Simulation summary

| crystal | case | theory | remark | initial-state O 1s binding-energy shift (relative to its element's mean in the defect-free film) [eV] | initial-state O 1s binding-energy shift (relative to the same atom without the defect) [eV] |
|---|---|---|---|---|---|
| amorphous InGaZnO4 quenched at 270 K/ps | O atom (bonded to 1 In, 1 Ga and 1 Zn; 2.32 Å from the defect) at an O vacancy holding two H (charge 0; as two H on metals; the missing O was bonded to 2 Ga and 1 Zn; nearest metals Zn at 1.8 Å, Ga at 2.0 Å, Ga at 2.2 Å, In at 3.6 Å and Zn at 3.7 Å) | r²SCAN | not checked against measurements; a learned potential made the glass; includes a lasting rearrangement of the glass; with the core hole its sign may differ | 0.12 | 0.28 |